Crystal  Symmetry  Case  Theory  Remark  Result  observed
Nb2O5  C2/m  strained +1.12% in shear between [100] and [010]  r²SCAN  -  calculated band gap 2.98 eV  Nb2O5 (phase not stated): band gap 3.4 eV (n-type)
TiCo5  F-43m  -  PBEsol  doubtful  formation energy -0.12 eV per atom  -
Ba2Ta3O8  C2/m  -  PBEsol  -  volume 15.3 Å³ per atom  -
ScGa2InN4  Pmm2  -  HSE06  -  volume 13.1 Å³ per atom  -
LiAgSi2  P-6m2  -  optPBE-vdW  -  lowest optical phonon at the zone centre (negative if imaginary) 59.73 cm⁻¹  -
Mn6SiGeC2  I-42m  biaxial ε∥ = +2%, (001) plane  HSE06  doubtful: it relaxed to a cell whose proportions differ from the given one's by over 8%  volume 14.5 Å³ per atom  -
Zr5Ni4Al  P4/m  -1.6% uniaxial strain along [110]  r²SCAN  -  calculated band gap 0.00 eV  -
H4FeO2Br2  C2/m  -  r²SCAN  doubtful  mean electron effective mass 2.47 electron masses  -